Q: What does r²SCAN give for Sb3Te2 (space group P-3m1) (wavelength: 633, thickness: 10)?
A: The reflectance at 633 nm is 75 %, the plasmonic figure of merit −ε′/ε″ at 633 nm is 0.52, the lightness in CIE L*a*b* colour space is 90, the CIELAB a* is 0.00, the CIE 1976 colour parameter b* is -2 and the C*ab is 2.